Calculated properties

| crystal | symmetry | case | functional | remark | result |
|---|---|---|---|---|---|
| InAl7N8 | Cm | Cr on In's site, an ordered alloy, with chemical potentials relative to the elements of -1.55 eV for Cr and 0 eV for In | r2SCAN with HSE06 band edges | an unsure finite-size correction; not checked against measurements | defect formation energy ΔHD,q (q = +3, EF = EV) -2.56 eV |
| monoclinic ZrO2 | P21/c | interstitial Ar, in the growth that favours it most, with chemical potentials relative to the elements of 0 eV for Ar | r2SCAN with HSE06 band edges | a lower state may be missing; the defect may not keep this charge in a larger cell; not checked against measurements | defect formation energy ΔHD,q (q = -2, EF = EV) 17.06 eV |
| B-Ta2O5 | - | Ag_Ta center, at the chemical-potential limit giving the lowest formation energy, Δμ(Ag) = 0 eV, Δμ(Ta) = -8.07 eV (elemental references) | r2SCAN with HSE06 band edges | not converged with the cell's size; a lower state may be missing; not checked against measurements | defect formation energy ΔHD,q (q = +4, EF = EV) 1.46 eV |
| β-Si3N4 | P63/m | Pb on Si's site, in the growth that favours it most, with chemical potentials relative to the elements of 0 eV for Pb and -1.6 eV for Si | r2SCAN with HSE06 band edges | not converged with the cell's size; not checked against measurements | defect formation energy ΔHD,q (q = 0, EF = EV) 5.57 eV; defect formation energy ΔHD,q (q = -1, EF = EV) 9.56 eV; defect formation energy ΔHD,q (q = -2, EF = EV) 11.90 eV; formation energy for EF in the middle of the band gap 5.57 eV |
| monoclinic GaAl7N8 | Cm | Si_Ga center, alloy with ordered site occupancies, growth conditions best suited to forming the defect, μ_Si − μ_Si(elemental) = -1.24 eV, μ_Ga − μ_Ga(elemental) = 0 eV | r2SCAN with HSE06 band edges + a hydrogenic model with r2SCAN's band mass | not checked against measurements | defect formation energy ΔHD,q (q = 0, EF = EV) 2.40 eV |
| corundum (Al2O3) | - | Ba_Al center, at the chemical-potential limit giving the lowest formation energy, Δμ(Ba) = -5.92 eV, Δμ(Al) = -6.62 eV (elemental references) | r2SCAN with HSE06 band edges | not converged with the cell's size; not checked against measurements | defect formation energy ΔHD,q (q = -1, EF = EV) 10.91 eV; formation energy for EF in the middle of the band gap 6.86 eV |
| monoclinic HfO2 | P2_1/c | In_Hf center, at the chemical-potential limit giving the lowest formation energy, Δμ(In) = -2.98 eV, Δμ(Hf) = -9.21 eV (elemental references) | r2SCAN with HSE06 band edges | not checked against measurements | defect formation energy ΔHD,q (q = +1, EF = EV) 1.35 eV; defect formation energy ΔHD,q (q = -1, EF = EV) 2.90 eV; defect formation energy ΔHD,q (q = -3, EF = EV) 14.43 eV; formation energy for EF in the middle of the band gap 0.06 eV |
| rhombohedral GeTe | - | Zr_Ge center, at the chemical-potential limit giving the lowest formation energy, Δμ(Zr) = -3.28 eV, Δμ(Ge) = 0 eV (elemental references) | r2SCAN+rVV10 with HSE06 band edges | not checked against measurements | defect formation energy ΔHD,q (q = +2, EF = EV) 1.53 eV; defect formation energy ΔHD,q (q = 0, EF = EV) 2.58 eV; formation energy for EF in the middle of the band gap 2.25 eV |
| rutile TiO2 | P42/mnm | interstitial Pt, in the growth that favours it most, with chemical potentials relative to the elements of 0 eV for Pt | r2SCAN with HSE06 band edges | a lower state may be missing; not checked against measurements | defect formation energy ΔHD,q (q = +4, EF = EV) -5.06 eV; defect formation energy ΔHD,q (q = +3, EF = EV) -2.57 eV; defect formation energy ΔHD,q (q = +2, EF = EV) -0.47 eV |
| sinoite (Si2ON2) | - | F_N center, at the chemical-potential limit giving the lowest formation energy, Δμ(F) = -4.26 eV, Δμ(N) = -2.29 eV (elemental references) | r2SCAN with HSE06 band edges | not checked against measurements | defect formation energy ΔHD,q (q = +2, EF = EV) -1.55 eV; defect formation energy ΔHD,q (q = +1, EF = EV) 1.28 eV; defect formation energy ΔHD,q (q = 0, EF = EV) 3.73 eV; defect formation energy ΔHD,q (q = -1, EF = EV) 8.27 eV; defect formation energy ΔHD,q (q = -2, EF = EV) 13.03 eV; formation energy for EF in the middle of the band gap 3.73 eV |
| 2H-WSe2 | - | Sr_W center, at the chemical-potential limit giving the lowest formation energy, Δμ(Sr) = -4.74 eV, Δμ(W) = -1.83 eV (elemental references) | r2SCAN+rVV10 with HSE06 band edges | not converged with the cell's size; not checked against measurements | defect formation energy ΔHD,q (q = -1, EF = EV) 5.90 eV; formation energy for EF in the middle of the band gap 5.15 eV |
| HfZrO4 | P-1 | La on Zr's site, an ordered alloy, in the growth that favours it most, with chemical potentials relative to the elements of -8.08 eV for La and -9.04 eV for Zr | r2SCAN with HSE06 band edges | not checked against measurements | defect formation energy ΔHD,q (q = +1, EF = EV) 2.46 eV; defect formation energy ΔHD,q (q = -1, EF = EV) 3.99 eV; formation energy for EF in the middle of the band gap 1.30 eV |
| MgO | - | Ti_Mg center, at the chemical-potential limit giving the lowest formation energy, Δμ(Ti) = -0.35 eV, Δμ(Mg) = -0.67 eV (elemental references) | r2SCAN with HSE06 band edges | not checked against measurements | defect formation energy ΔHD,q (q = +2, EF = EV) -6.94 eV; defect formation energy ΔHD,q (q = +1, EF = EV) -3.54 eV; defect formation energy ΔHD,q (q = 0, EF = EV) 1.46 eV; defect formation energy ΔHD,q (q = -1, EF = EV) 8.25 eV; formation energy for EF in the middle of the band gap -0.40 eV |
| β-Ga2O3 | - | Mg_i center, best-case growth conditions for incorporation, μ_Mg = -2.95 eV with the elemental standard state as zero | r2SCAN with HSE06 band edges | a lower state may be missing; not checked against measurements | defect formation energy ΔHD,q (q = +2, EF = EV) -3.17 eV; formation energy for EF in the middle of the band gap 1.02 eV |
| trigonal Te | P3_121 | H_Te center, at the chemical-potential limit giving the lowest formation energy, Δμ(H) = -0.71 eV, Δμ(Te) = 0 eV (elemental references) | r2SCAN+rVV10 with HSE06 band edges | an unsure finite-size correction; not checked against measurements | defect formation energy ΔHD,q (q = +1, EF = EV) 1.77 eV; defect formation energy ΔHD,q (q = -1, EF = EV) 2.06 eV; formation energy for EF in the middle of the band gap 1.75 eV |
| wurtzite AlN | P63mc | interstitial Pt, in the growth that favours it most, with chemical potentials relative to the elements of -0.25 eV for Pt | r2SCAN with HSE06 band edges | a lower state may be missing; not checked against measurements | defect formation energy ΔHD,q (q = +1, EF = EV) 6.02 eV; defect formation energy ΔHD,q (q = 0, EF = EV) 7.97 eV; defect formation energy ΔHD,q (q = -1, EF = EV) 13.26 eV; defect formation energy ΔHD,q (q = -3, EF = EV) 24.81 eV; formation energy for EF in the middle of the band gap 7.97 eV |